{"formula": "Bi12PtCl12", "sg": "P1", "xc": "r2SCAN+rVV10", "atomic volume [Å³/atom]": 30.1}
{"formula": "Rb3N2F9", "sg": "P321", "xc": "r2SCAN+rVV10", "number of 4p electrons per rubidium atom in filled states": 6.0, "occupied Rb 4p band center relative to the valence band maximum [eV]": -7.83, "number of 2p electrons per nitrogen atom in filled states": 2.2, "occupied N 2p band center relative to the valence band maximum [eV]": -7.87, "number of 2p electrons per fluorine atom in filled states": 5.3, "occupied F 2p band center relative to the valence band maximum [eV]": -3.74}